Computed values

Within PBEsol, Rb2Tl2BrCl5 in I4mm is found to have a cell volume per atom of 35 Å³ per atom.
Within MACE-MPA-0+D3(BJ) (machine-learned potential), monoclinic PbSbS$_{2}$Br in C2/m is found to have a cell volume per atom of 28 Å³ per atom.
orthorhombic Cd$_{6}$S$_{4}$TeSe in C222 was studied in r2SCAN, where its cell volume per atom equals 27 Å³ per atom.
Within SevenNet-l3i5 (machine-learned potential), trigonal PtHgSi$_{2}$ in P$\bar{3}$m1 is found to have a cell volume per atom of 20 Å³ per atom.